Within r2SCAN meta-GGA, Ag₃Sn [Pmmn] (D0a, b < c < a, uniaxial tension along [001], other stresses relaxed) (remark: past the first instability in r2SCAN) is found to have a shortest interatomic distance d(Ag–Ag) at the highest stress for pairs that were neighbours before straining of 2.84 angstrom, a d_max(Ag–Ag) at peak stress over the neighbour pairs of the undeformed lattice of 3.76 angstrom, a minimum Ag–Sn distance at maximum stress among atoms that are neighbors in the unstrained crystal of 2.94 angstrom and a length of the longest original Ag–Sn bond at the stress maximum of 3.52 angstrom.